According to GGA-PBEsol, a neutral vacant hydrogen site (VH) (12-fold site) in trigonal GdH3 (P-3c1, trigonal) (24-site supercell) has an electronic density of states near the Fermi level (within about 0.4 eV) of 0.200 states/eV per atom, a total spin magnetic moment of the cell of 42.8 μ_B and a largest atomic spin magnetic moment of 6.872 μ_B.

At the HSE06 level, Bi substituting for Sn in Ba2Zn2GeSn (P-6m2) (1 in 4) shows an electronic density of states near the Fermi level (within about 0.4 eV) of 0.332 states/eV per atom.

At the OFR2 level, aluminum on the zinc site (AlZn) in cubic CNi6Zn2 (Fm-3m, cubic) (1 out of 8) shows an electronic density of states near the Fermi level (within about 0.4 eV) of 0.386 states/eV per atom.

At the HSE06 level, bismuth on the arsenic site (BiAs) in monoclinic ordered RhAs0.5Sb0.5 (P21/c, monoclinic) (Bi doping level: 12.5%) shows an electronic density of states near the Fermi level (within about 0.4 eV) of 0.314 states/eV per atom.

According to LDA, Hg substituting for Zn in Mg3Pt3Zn2 (P63/mcm) (1 in 8) has an electronic density of states near the Fermi level (within about 0.4 eV) of 0.351 states/eV per atom.

According to r2SCAN+rVV10, C14 Laves phase Co2Nb has an electronic density of states near the Fermi level (within about 0.4 eV) of 1.139 states/eV per atom, a near-E_F spin polarization of -20.25 % and a largest atomic spin magnetic moment of 1.809 μ_B.

At the r2SCAN+SOC level, BaPt2As2 (I4/mmm) shows an electronic density of states near the Fermi level (within about 0.4 eV) of 0.426 states/eV per atom.

According to r2SCAN+SOC, a neutral vacant platinum site (VPt) in cubic Hf6PtSn (Pm-3, cubic) (32-site supercell) has an electronic density of states near the Fermi level (within about 0.4 eV) of 0.903 states/eV per atom.